DFT results

When F6 Fe1 Tl1 (R-3) is calculated with PBE0, the largest atomic magnetic moment is 4.13 μ_B, the magnetic polarization J is 0.00 T and the energetic preference for ferromagnetism over the lowest-lying alternative ordering is -10 meV per magnetic atom.
We ran r2SCAN meta-GGA on Ag4 Ni5 O10 (P3m1) and found that its largest atomic magnetic moment is 0.99 μ_B, its magnetic polarization J is 0.23 T, its absolute DOS spin polarization at E_F is 100 % and its energetic preference for ferromagnetism over the lowest-lying alternative ordering is 2 meV per magnetic atom.
When As1 Mn4 S3 Tl1 (Amm2) is calculated with r2SCAN meta-GGA, the largest atomic magnetic moment is 3.89 μ_B, the magnetic polarization J is 0.00 T and the energetic preference for ferromagnetism over the lowest-lying alternative ordering is -488 meV per magnetic atom.
We ran r2SCAN meta-GGA on Eu2GeS4 (P21) and found that its largest atomic magnetic moment is 6.86 μ_B, its magnetic polarization J is 0.95 T and its energetic preference for ferromagnetism over the lowest-lying alternative ordering is 2 meV per magnetic atom.